Mo2Cr3C2 (C2/m) was studied in r2SCAN, where its per-atom electron population of the occupied Mo(4d) states equals 5.1, its occupied Mo 4d band centre relative to EF equals -3.13 eV, its per-atom electron population of the occupied Cr(3d) states equals 5.1, its occupied Cr 3d band centre relative to EF equals -2.71 eV, its per-atom electron population of the occupied C(2p) states equals 3.3 and its occupied C 2p band centre relative to EF equals -5.28 eV.
Sc4Co3Zn (P4/mmm) was studied in r2SCAN, where its imaginary part of the interband dielectric function at 0.5 eV equals 41, its imaginary part of the interband dielectric function at 0.75 eV equals 17, its imaginary part of the interband dielectric function at 1 eV equals 11, its imaginary part of the interband dielectric function at 1.25 eV equals 13, its imaginary part of the interband dielectric function at 1.5 eV equals 13 and its imaginary part of the interband dielectric function at 2 eV equals 13.